First-principles data

Na4Ti3OsO12 in Pc / DFT-PBEsol (remark: without LO-TO splitting) / highest phonon wavenumber at q = 0 (without LO–TO splitting): 873 cm^-1
hexagonal K1 Te2 Tl1 in P63/mmc, hexagonal / r2SCAN+rVV10 (remark: without LO-TO splitting) / highest phonon wavenumber at q = 0 (without LO–TO splitting): 190 cm^-1
tetragonal I4 Li2 Mg1 in I-42m, tetragonal / r2SCAN+rVV10 (remark: without LO-TO splitting) / highest phonon wavenumber at q = 0 (without LO–TO splitting): 315 cm^-1
LaBi3S6 in Pmn21 / r2SCAN+rVV10 (remark: without LO-TO splitting) / highest phonon wavenumber at q = 0 (without LO–TO splitting): 308 cm^-1